Calculated properties

crystal & system & functional & total spin-up minus spin-down population of the Hf atoms [electrons] & total spin-up minus spin-down population of the N atoms [electrons] & total spin-up minus spin-down population of the O atoms [electrons] \\
\hline
monoclinic HfO₂ & N_O–N_O center, charge +3, spin 1/2, on the O site with 3 Hf at a mean 2.08 Å and the O site with 3 Hf at a mean 2.08 Å, about C1 symmetry & HSE06 & 0.10 & 0.80 & 0.11 \\